Ag₂HgSiS₃Te(010) in Cm, 11.9 Å film / LAK / ionisation energy: 5.90 eV
ScIn₄AlN₆ in P3m1, Cd(In) center (site 4 of 4), 1 in 16 / DFT (r2SCAN) (remark: doubtful: the moment doesn't fit the electron count, so bands are partly filled on this k-mesh) / total magnetization of the cell: 0.750 μB / highest spin magnetic moment among all atomic sites: 0.189 μB
V₄FeGe₃ in I4/mcm / DFT (PBEsol) (remark: without LO-TO splitting) / maximum zone-center phonon frequency (no LO-TO splitting): 392 cm^-1
SrCaSe2S2 in Pnc2 / DFT (PBEsol) (remark: doubtful) / static εr: 12.1
Zr₂MoAu in P4/mmm / PET-OMAD-S (machine-learned potential) (remark: without LO-TO splitting) / maximum zone-center phonon frequency (no LO-TO splitting): 228 cm^-1
La2Te3MoO12 in Pnma, Sb substituting for Te (6-fold site), 1 in 12 / hybrid DFT (HSE06) / ΔE_sub: 0.35 eV
BaGa₄O₇ in Pmn2₁, Ge(Ga) center (site 1 of 2), 12.5% Ge / DFT-LDA / calculated largest Eg near the Fermi energy: 2.296 eV / calculated HOMO-LUMO gap: 0.000 eV
anticotunnite Mg₂Si, Cu(Mg) center (12-fold site), 1 in 16 / r2SCAN+SOC / DOS near EF (about ±0.4 eV): 0.216 states/eV per atom
ScGaSi2O7 in C2 / DFT (PBEsol) / mean clamped-ion dielectric constant: 3.561 / mean long-wavelength refractive index: 1.887
Hf2SnS5Se, V substituting for Hf (next to 6 S) in a sheet, 1 in 6 / hybrid DFT (HSE06) / electron affinity χ: 5.71 eV
Cd25Fe2S27 in R3m, far pair / HISS / total magnetization of the cell: 8 μB / highest spin magnetic moment among all atomic sites: 3.678 μB
Fe8Sn in I4/mmm, (001) surface, 5.3 Å film / PBEsol+DMFT / largest long-lived d-shell local moment in the paramagnetic state: 2.443 μB / largest equal-time local magnetic moment of any d shell: 2.689 μB
LaBiO₃ in Pnma / MACE-MPA-0 (machine-learned potential) / GH: 31.51 GPa / E_Hill: 84.14 GPa / polycrystalline Poisson's ratio ν (Hill average): 0.335 / vL (polycrystal): 4.104 km/s / aggregate shear-wave velocity VS: 2.043 km/s / Debye characteristic temperature from elastic data: 263.3 K
Ca₂AgIn₅ in I4/mmm, neutral V(Ca) center, 32-atom cell, from the pure elements / DFT-LDA (remark: doubtful: it includes the strain energy of another functional's geometry) / formation energy: 2.40 eV
La₂YNi₂B₂N₃ in I4/mmm, S(N) center (next to 1 B), 1 in 15 / DFT (PBEsol) / DOS near EF (about ±0.4 eV): 0.390 states/eV per atom
TiNb4WC4 in P-1, Hf substituting for Ti, 1 in 4 / DFT (PBEsol) / ΔE_sub: 0.26 eV
CrTa₂NbC₄ in R3m, Mn(Nb) center, 1 in 4 / DFT (r2SCAN) / DOS near EF (about ±0.4 eV): 0.338 states/eV per atom / spin polarisation near the Fermi level: 18.07 % / total magnetization of the cell: 12.94 μB / highest spin magnetic moment among all atomic sites: 3.304 μB
Ba3YSb2O9 in P-3m1, neutral Y-on-Ba antisite (site 1 of 2), 30-atom cell / DFT (PBEsol) (remark: doubtful: the cell's symmetry or starting geometry may have kept it from a lower structure) / DOS near EF (about ±0.4 eV): 0.074 states/eV per atom
Ca₅Au₄Ge(110) in P4/mmm, 5.0 Å film / hybrid DFT (HSE06) (remark: doubtful: it includes the strain energy of another functional's geometry) / surface formation energy: 0.60 J m-2
Hf₂ZrTaSe₈ in Pm, 2D slab, 1 layer / vdW-DF-cx / work function φ: 5.11 eV
Sr₅Au₂Sn₅ in C2/m, neutral Sr(Sn) center (8-fold site), 36-atom cell / DFT (PBEsol) (remark: doubtful: a label or description may not fit the structure that was computed) / DOS near EF (about ±0.4 eV): 0.477 states/eV per atom
layered perovskite Sr₂TiO₄, Ce(Ti) center, 1 in 5 / DFT (r2SCAN) (remark: doubtful: it includes the strain energy of another functional's geometry) / ΔE_sub: 1.73 eV
h-TiAl₂, Li(Al) center (site 1 of 3), 1 in 24 / DFT (r2SCAN) / DOS near EF (about ±0.4 eV): 0.480 states/eV per atom
Na₁₀AsPO₈Te₂ in P-4m2 / DFT (PBEsol) / compression modulus: 33 GPa
TiS in P63/mmc, V substituting for Ti, 1 in 18 / r2SCAN+SOC / DOS near EF (about ±0.4 eV): 0.624 states/eV per atom
Pb₄GeSe₅(110) in I4, 13.4 Å film / DFT (r2SCAN) / electron affinity χ: 3.29 eV
La₂Rh₂Ga in Cmce / DFT (PBEsol) / DOS near EF (about ±0.4 eV): 0.770 states/eV per atom
Cu3VSe3S in R3m / MACE-MPA-0+D3(BJ) (machine-learned potential) / average volume per atom: 20.2 Å³/atom
scheelite-type YVO₄, Lu(Y) center, 1 in 8 / hybrid DFT (HSE06) (remark: doubtful: it includes the strain energy of another functional's geometry) / ΔE_sub: 0.39 eV
CsCuS in Cmcm, neutral V(Cu) center, 36-atom cell / DFT-LDA (remark: doubtful) / total magnetization of the cell: 0.072 μB / highest spin magnetic moment among all atomic sites: 0.006 μB
Y₆As₃TeS₂ in C2/m, neutral V(Y) center (next to 3 As, 1 S and 2 Te), 36-atom cell / hybrid DFT (HSE06) / DOS near EF (about ±0.4 eV): 0.246 states/eV per atom
Ca₄Mg₃CoS₈ in Fmm2 / DFT (PBEsol) (remark: doubtful) / hole effective mass (harmonic mean over directions): 2.535 m₀ / mixing energy relative to CaMgS₂ and CaCoS₂ in the Pmmn structure: 51.42 meV/atom